Calculations on RhPtGe2 (P21/m) with r²SCAN yield a Vzz(Pt) of 14.4 ×10²¹ V/m² and a Pt quadrupolar asymmetry parameter ηQ of 0.78.
Calculations on Os-189 Moessbauer spectrometry of Co2 O8 Os1 Pa1 (Cmmm) with r²SCAN yield a nuclear quadrupole coupling constant of osmium of 7.48 mm/s, a Vzz(Os) of 10.5 ×10²¹ V/m² and an Os quadrupolar asymmetry parameter ηQ of 0.27.
With r2SCAN+rVV10 with HSE06 band edges, we obtain for monolayer BiOI on Nb(110) (remark: the sheet didn't stay whole; this method failed a lab check: a barrier's change between two contacts, against spectra) a ΦBn of -0.752 eV.
With r2SCAN + spin-orbit coupling, we obtain for Co1 Na5 O2 Te1 (P4/mmm) a mL(O) with spins along the c direction of -0.001 μ_B and a local orbital moment on O for spin quantisation along the a axis of 0.002 μ_B.